Calculated properties

optB88-vdW//rev-vdW-DF2 predicts that SiHCl3* dissociation into SiHCl2* and Cl* on Si-terminated CoSi2(111) with 5.4 preadsorbed Co atoms per nm² (1.12 nm² of surface per periodic cell) (remark: not checked against measurements; it may split as it lands) has a reaction energy with each species adsorbed separately of -1.37 eV.